First-principles data

CrFeRhGe (I-4m2) / r2SCAN meta-GGA / theoretical density: 8.86 g/cm3 / decomposition energy (negative if stable): 151 meV atom⁻¹ / cohesion energy: 4.50 eV/atom / D(E_F): 0.47 per eV per atom
MoNiP2 (P6_3/mmc) / r2SCAN meta-GGA / theoretical density: 6.72 g/cm3 / decomposition energy (negative if stable): -30 meV atom⁻¹ / cohesion energy: 4.89 eV/atom / D(E_F): 0.26 per eV per atom
Ra2VNF6 (Cmmm) / r2SCAN+U / theoretical density: 4.07 g/cm3 / decomposition energy (negative if stable): 87 meV atom⁻¹
USbAs (P4/nmm) / r2SCAN+rVV10 / theoretical density: 9.83 g/cm3 / decomposition energy (negative if stable): 35 meV atom⁻¹ / cohesion energy: 4.68 eV/atom / D(E_F): 0.61 per eV per atom [observed: density 9.9 g/cm³ (Cu2Sb type, X-ray density, X-ray diffraction)]
barium tungsten oxide (I4_1/amd) / r2SCAN meta-GGA / theoretical density: 5.53 g/cm3 / cohesion energy: 6.39 eV/atom [observed: BaWO4 (tetragonal, I41/a): density 6.4 g/cm³]
RbZn2Sb2 (I4/mmm) / DFT (PBE) / theoretical density: 5.12 g/cm3 / decomposition energy (negative if stable): -5 meV atom⁻¹ / cohesion energy: 1.93 eV/atom / D(E_F): 0.23 per eV per atom
LiCrTc2O6 (R3) / r2SCAN meta-GGA / theoretical density: 5.72 g/cm3 / cohesion energy: 5.39 eV/atom
LaCrSe3 (Pnma) / r2SCAN meta-GGA / theoretical density: 6.02 g/cm3 / cohesion energy: 4.56 eV/atom
AcSn2Br7 (P2_1/m) / r2SCAN+rVV10 / theoretical density: 5.46 g/cm3 / decomposition energy (negative if stable): 57 meV atom⁻¹ / cohesion energy: 3.51 eV/atom
Sc2SnF8 (Cmmm) / r2SCAN+rVV10 / theoretical density: 3.29 g/cm3 / cohesion energy: 5.47 eV/atom
ZrAuAl (F-43m) / r2SCAN meta-GGA / theoretical density: 8.42 g/cm3 / decomposition energy (negative if stable): 30 meV atom⁻¹ / cohesion energy: 4.88 eV/atom
cubic trimagnesium diantimonide / r2SCAN+rVV10 / theoretical density: 3.60 g/cm3 / decomposition energy (negative if stable): -99 meV atom⁻¹ / cohesion energy: 2.70 eV/atom [observed: Mg3Sb2 (hexagonal, P-3m1): density 3.99 g/cm³ (298 K)]
Hf2As3PS4 (R3m) / r2SCAN+rVV10 / theoretical density: 5.22 g/cm3 / decomposition energy (negative if stable): 30 meV atom⁻¹ / cohesion energy: 4.89 eV/atom
CaMnSi (I4/mmm) / r2SCAN meta-GGA / theoretical density: 3.27 g/cm3 / decomposition energy (negative if stable): 37 meV atom⁻¹ / cohesion energy: 3.81 eV/atom / D(E_F): 0.13 per eV per atom
NaVCl3 (Pnma) / r2SCAN+rVV10 / theoretical density: 2.92 g/cm3 / cohesion energy: 3.89 eV/atom
thallium(III) oxychloride (R-3m) / optB86b-vdW / theoretical density: 7.36 g/cm3 / decomposition energy (negative if stable): 11 meV atom⁻¹